- 4H-SiC(11-20), originally bare, with an adsorbed HF density of 14.9 nm⁻², removal of one surface atom as CF4(g), 1.07 nm² cell: rev-vdW-DF2//r2SCAN+rVV10 (remark: not checked against measurements; a rebuilt layer, which a real surface needn't reach; an upper bound) removal energy at the easiest site found, with any ligands taken from the surface 10.45 eV
- bare Ag(111) following hydrogen adsorption, 1.2 × 10¹⁴ cm⁻² H added, removal of one surface atom as Ag(g), 0.86 nm² cell: r2SCAN+rVV10 (remark: not checked against measurements; an upper bound) removal energy at the easiest site found, with any ligands taken from the surface 3.80 eV
- Ge(111) with 1 ML on-top Cl (one per top Ge) and 7.2 O/nm² adsorbed, removal of one surface atom as GeCl(g), 1.25 nm² cell: rev-vdW-DF2//r2SCAN+rVV10 (remark: not checked against measurements; a rebuilt layer, which a real surface needn't reach; an upper bound) removal energy at the easiest site found, with any ligands taken from the surface 4.22 eV
- bare In0.5Ga0.5As(110), removal of one surface atom as In(g), 1.46 nm² cell: r2SCAN+rVV10 (remark: not checked against measurements; an upper bound; the alloy is an ordered stand-in) removal energy at the easiest site found, with any ligands taken from the surface 4.52 eV
- initially bare ZrN(100), after adsorbing 9.5 S per nm², removal of one surface atom as Zr(g), 0.84 nm² cell: RPBE//r2SCAN+rVV10 (remark: not checked against measurements; a rebuilt layer, which a real surface needn't reach; an upper bound; the slab may be too thin) removal energy at the easiest site found, with any ligands taken from the surface 10.41 eV
- initially bare Ru(10-10), after adsorbing 2.2 N per nm², removal of one surface atom as Ru(g), 0.92 nm² cell: RPBE//r2SCAN+rVV10 (remark: not checked against measurements; an upper bound; r2SCAN+rVV10's magnetism here may be an artefact) removal energy at the easiest site found, with any ligands taken from the surface 6.94 eV
- O/InP(110) with 4.1 O atoms nm⁻² adsorbed on the originally clean surface, removal of one surface atom as PO(g), 1.47 nm² cell: r2SCAN+rVV10 (remark: not checked against measurements; a rebuilt layer, which a real surface needn't reach; an upper bound) removal energy at the easiest site found, with any ligands taken from the surface 5.22 eV
- a-Si2N2O surface with 1.7 NH2, 3.4 OH and 3.4 NH per nm², after 6.8 HCl per nm² have adsorbed, removal of one surface atom as SiCl4(g), 1.18 nm² cell: r2SCAN+rVV10 (remark: not checked against measurements; a rebuilt layer, which a real surface needn't reach; an upper bound; one patch of a glass that a learned potential made; the starting surface has a lower form) removal energy at the easiest site found, with any ligands taken from the surface 5.14 eV